According to r2SCAN + SOC, rhombohedral Ba2CuReO6 [R-3m] has a SOC-induced valence-band spin splitting of 0.00 meV, a k-linear spin-splitting coefficient of the valence band of 0.00 eV Å, an energy separation of the spin-split conduction bands of 0.00 meV and a spin-splitting coefficient α for conduction electrons of 0.00 eV Å.

At the r2SCAN meta-GGA level, orthorhombic Mg5Zn6Al [Immm] shows an unscreened intraband plasma energy of 8.03 eV, a lowest bare plasma energy over all polarisations of 7.91 eV, an energy of the lowest plasmon mode of 12.24 eV, a LSPR quality factor −ε′/ε″ (λ = 633 nm) of 1.7, an opaque-surface solar absorptance α_sol of 13 % and a T_lum (film thickness 10 nm) of 16 %.

At the r2SCAN+rVV10 level, tetragonal Cs2HgI2F2 [I4/mmm] shows a splitting of the top two valence bands of 0.13 eV.

At the r2SCAN+U level, tetragonal In3CrF6 [P4/mnc] shows a mn* parallel to the (001) plane of 0.53 mₑ and a me*[001] of 0.40 mₑ.

At the HSE06 hybrid DFT level, CaSbF5 [Cc] shows a computed bandgap energy of 6.05 eV.

According to r2SCAN+U, orthorhombic iron(III) oxyfluoride [Pmn21] has a second-order elastic constant C11 of 303 GPa, a second-order elastic constant C12 of 116 GPa, a second-order elastic constant C13 of 125 GPa, a second-order elastic constant C22 of 181 GPa, a second-order elastic constant C23 of 125 GPa and a second-order elastic constant C33 of 190 GPa.

According to r2SCAN meta-GGA, Sc3S4 [C2/m] has an atomic volume of 20.6 Å^3/atom.

At the HSE06 hybrid DFT level, C8H10N2 [P21/c] shows a computed minimum direct band gap of 7.64 eV and a computed band gap including spin-orbit coupling of 7.59 eV.

At the r2SCAN + SOC level, rhombohedral CsBe2GaF8 [R-3m] shows a SOC-induced valence-band spin splitting of 0.00 meV, a k-linear spin-splitting coefficient of the valence band of 0.00 eV Å, an energy separation of the spin-split conduction bands of 0.00 meV and a spin-splitting coefficient α for conduction electrons of 0.00 eV Å.

According to r2SCAN meta-GGA, BaSnN2 [I-42d] has a B0 of 88 GPa.

According to r2SCAN meta-GGA, rhombohedral Ag2Zn3 [R-3m] has a spectral extent of optical hyperbolicity of 0.00 eV and an average interband ε₂ between 800 and 2500 nm of 43.

At the r2SCAN+rVV10 level, triclinic C4H5ON2Br [P-1] shows a C 2p PDOS per atom integrated over occupied states of 2.5, a barycentre of the filled part of the C 2p band referenced to the valence band edge Ev of -5.36 eV, a H 1s PDOS per atom integrated over occupied states of 0.6, a barycentre of the filled part of the H 1s band referenced to the valence band edge Ev of -6.07 eV, an O 2p PDOS per atom integrated over occupied states of 4.0 and a barycentre of the filled part of the O 2p band referenced to the valence band edge Ev of -5.66 eV.

At the r2SCAN+rVV10 level, rhombohedral Ba2AgO2Cl [R-3m] shows an electric field gradient Vzz at Ag of -24.4 ×10²¹ V/m², an EFG asymmetry (Ag) of 0.00, an electric field gradient Vzz at Ba of 15.9 ×10²¹ V/m², an EFG asymmetry (Ba) of 0.00, a Ba NQCC (absolute value) of 90.9 MHz and a highest zero-field quadrupole resonance frequency of the Ba nuclei of 45.4 MHz.

At the r2SCAN meta-GGA level, rhombohedral ZrH2Se [R3m] shows an E_above_hull of 0.0 meV atom⁻¹, a cohesion energy of 4.14 eV/atom and a density of 5.78 g/cm³.

At the r2SCAN+rVV10 level, FrEuCl3 [P4/mbm] shows an electric field gradient Vzz at Fr of 11.6 ×10²¹ V/m², an EFG asymmetry (Fr) of 0.21, an electric field gradient Vzz at Eu of 1.35 ×10²¹ V/m², an EFG asymmetry (Eu) of 0.00, a Eu NQCC (absolute value) of 29.5 MHz and a highest zero-field quadrupole resonance frequency of the Eu nuclei of 8.86 MHz.

At the r2SCAN shifted to the HSE06 gap level, NaCr3S5 [C2/m] shows a refractive index for 589 nm light polarised at an angle of 12° to the a-axis of 3.08, a 589 nm refractive index for polarization 22° off the c-axis of 3.17 and a refractive index nb at 589 nm of 3.33.